{"formula": "TiNbAu", "sg": "P4/nmm", "case": "uniaxial strain ε = +2.4% along [100]", "xc": "HSE", "V/N [Å³/atom]": 17.3}
{"formula": "Y2PtIn", "sg": "P4/mmm", "xc": "GGA-PBEsol", "V/N [Å³/atom]": 23.1}
{"formula": "ZrWS2Te2", "sg": "P3m1", "case": "at 6 GPa", "xc": "rVV10", "V/N [Å³/atom]": 22.0}
{"formula": "LiO8", "sg": "Cm", "case": "P = 6 GPa", "xc": "HSE", "V/N [Å³/atom]": 9.3}
{"formula": "Zr4Nb4SiGe3", "sg": "I4mm", "xc": "GGA-PBEsol", "V/N [Å³/atom]": 18.1}
{"formula": "Lu2AlGaW2O12", "sg": "P-3", "xc": "GGA-PBEsol", "V/N [Å³/atom]": 11.2}
{"formula": "MgHgSn2As4", "sg": "I-4", "xc": "MACE-MPA-0 (machine-learned potential)", "V/N [Å³/atom]": 29.1}
{"formula": "BaSiO3", "sg": "R-3m", "case": "uniaxial strain ε = -3% along [1-100]", "xc": "r²SCAN", "V/N [Å³/atom]": 11.6}